Computed values

crystal; space group; functional; ε_∞; experimental value
tetragonal zirconium dioxide; -; PBE0; 4.71; electronic permittivity = 4.9 (tetragonal, orientation average)
fergusonite samarium niobate; -; revPBE; 4.57; -
α-sodium molybdate; -; hybrid DFT (HSE06); 2.69; -
CsCl-type thallium(I) bromide; #221; r2SCAN+rVV10; 5.73; electronic permittivity = 5.4 (square of refractive index)
BaSm2CuO5; Pnma; RPBE; 6.30; -
CdCl2-type NiI2; R-3m; DFT (PBEsol); 19.8; -
NbSbO4; #33; PBE+D3; 6.22; -
BaNd2CuO5; #127; DFT (PBE); 5.60; -